First-principles data

According to LAK ΔSCF on r²SCAN geometries, a Ga atom (with a share of the trapped electrons; neighbours O at 1.95, 1.97 and 1.98 Å; nearest metal Ga at 2.47 Å; 2.58 Å from the defect) at interstitial H (charge -1; as a hydroxyl; nearest metals Ga at 2.4 Å, Ga at 2.4 Å, Ga at 2.6 Å, Ga at 2.6 Å and Ga at 2.6 Å) in amorphous Ga$_2$O$_3$ (a-Ga$_2$O$_3$) (remark: not checked against measurements; a learned potential made the glass; metals trap two of the electrons; includes a lasting rearrangement of the glass; without the cell's charged background, about 0.2 eV higher per unit of positive charge) has a ΔE$_B$(Ga 2p) with respect to the pristine-film Ga average of -0.43 eV. According to HSE06 ΔSCF on r²SCAN geometries, a Ga atom (with a share of the trapped electrons; neighbours O at 1.91, 1.92 and 1.99 Å; nearest metal Zn at 2.53 Å; 1.58 Å from the defect) at an O vacancy with one H 2.5 Å away (charge -1; as H on metal; the missing O was bonded to 1 Ga and 2 Zn; the metals nearest to the vacant site are Ga at 1.6 Å, Zn at 1.7 Å, Zn at 2.2 Å, Ga at 2.9 Å and Ga at 3.3 Å) in Ga-Zn-O in the amorphous phase (Ga:Zn at. ratio 1:1) (remark: not checked against measurements; a learned potential made the glass; metals trap two of the electrons; without the cell's charged background, about 0.2 eV higher per unit of positive charge) has a ΔE$_B$(Ga 2p) with respect to the pristine-film Ga average of -0.42 eV. At the HSE06 ΔSCF level, a Ga atom (bonded to 3 N at 1.96 to 2.00 Å; 1.9 Å from the defect's centre; 3.5 Å into the Al0.25Ga0.75N from the interface at the N face (000-1) of GaN) at an N vacancy (charge 0; spin moment 1 μB; 4.1 Å into the Al0.25Ga0.75N from the interface at the N face (000-1) of GaN) in a stack of coherent epitaxial film of Al$_{0.25}$Ga$_{0.75}$N on the (0001) surface of GaN (remark: atoms' shifts narrowly missed their lab check; one small model of the interface; the alloy is an ordered stand-in; the mean of any spin-split line; includes this model's interface dipole) shows an E$_B$(Ga 2p) − ⟨E$_B$⟩(Ga 2p inside defect-free GaN) of -0.23 eV. At the HSE06 ΔSCF on r²SCAN geometries level, a Ga atom (neighbours O at 1.85, 1.85 and 1.87 Å; H at 1.54 Å; nearest metal Ga at 3.04 Å; 1.54 Å from the defect) at an O vacancy holding one H (charge -1; as H on metal; the missing O was bonded to 1 In and 2 Ga; nearest metals Ga at 1.6 Å, Ga at 2.0 Å, In at 2.2 Å, Ga at 3.3 Å and Ga at 3.3 Å) in amorphous In-Ga oxide (In:Ga = 1:5) (remark: not checked against measurements; a learned potential made the glass; metals trap two of the electrons, and in HSE06 such forms are almost never as stable as charge +1; without the cell's charged background, about 0.2 eV higher per unit of positive charge) shows a ΔE$_B$(Ga 2p) with respect to the pristine-film Ga average of -0.69 eV. At the r²SCAN ΔSCF level, a Ga atom (neighbours O at 1.82, 1.83, 1.90 and 1.97 Å; nearest metal Ga at 2.82 Å; 1.86 Å from the defect) at an O vacancy (charge +2; the missing O was bonded to 1 In and 2 Ga; nearest metals Ga at 1.9 Å, Ga at 2.1 Å, In at 2.1 Å, In at 3.3 Å and Ga at 3.5 Å) in In-Ga-Zn oxide (amorphous, 3:2:1 metal atomic ratio) (remark: not checked against measurements; a learned potential made the glass; includes a lasting rearrangement of the glass; without the cell's charged background, about 0.2 eV higher per unit of positive charge) shows a ΔE$_B$(Ga 2p) with respect to the pristine-film Ga average of 0.74 eV. At the r²SCAN ΔSCF level, a Ga atom (neighbours O at 1.80, 1.81, 1.89 and 1.90 Å; nearest metal Ga at 3.02 Å; 3.24 Å from the defect) at interstitial H (charge +1; as a hydroxyl; nearest metals Ga at 2.6 Å, In at 2.7 Å, In at 2.7 Å, Zn at 3.2 Å and Ga at 3.2 Å) in In-Ga-Zn oxide (amorphous, 2:3:1 metal atomic ratio) (remark: not checked against measurements; a learned potential made the glass; includes a lasting rearrangement of the glass; without the cell's charged background, about 0.2 eV higher per unit of positive charge) shows a ΔE$_B$(Ga 2p) with respect to the pristine-film Ga average of 0.66 eV.